transition-state theory on HSE06-D3(BJ)//r2SCAN+rVV10 predicts that the reaction O-Hf(OiPr)3* → O-Hf(OH)(OiPr)2* + MeCH=CH2 (alkene elimination; following O-H* + Hf(OiPr)4 → O-Hf(OiPr)3* + iPrOH; the grafted Hf is bonded to one O and one OH of the surface) on α-cristobalite SiO2(101) with 4.9 single silanols per nm² (1.63 nm² cell) (remark: not checked against measurements) has a log10 of the barrier-crossing rate constant (k in s⁻¹) at 100 °C of -9.8, a log10 of the barrier-crossing rate constant (k in s⁻¹) at 200 °C of -5.1, a log10 of the barrier-crossing rate constant (k in s⁻¹) at 300 °C of -2.0 and a log10 of the barrier-crossing rate constant (k in s⁻¹) at 400 °C of 0.2.